Simulation summary

MoCp adsorbed on Mo(321)
functional: rev-vdW-DF2
shortest bond from adsorbate Mo to surface Mo: 2.45 Å
shortest bond from adsorbate C to surface Mo: 2.26 Å
shortest bond from adsorbate H to surface Mo: 2.10 Å
longest Mo-C bond length within the adsorbate: 2.57 Å
longest C-C bond length within the adsorbate: 1.54 Å
C-H bond length within the adsorbate: 1.14 Å